## hydroxylated monoclinic ZrO2(-111) surface (4.5 bridging OH/nm²), surface Zr atom (bonded to 6 O, and to S of the adsorbate; 1.6 Å below the adsorbate-free surface's top heavy atom) beside intact adsorbed HexSH, adsorbed at a surface density of 0.75 × 10¹⁴ per cm²
r2SCAN+rVV10 results
remark: at best metastable, as a reacted form is lower
shortest Zr–O bond: 2.03 Å
distance from Zr to its farthest bonded O neighbor: 2.32 Å
length of the Zr-S bond to the adsorbed species: 2.91 Å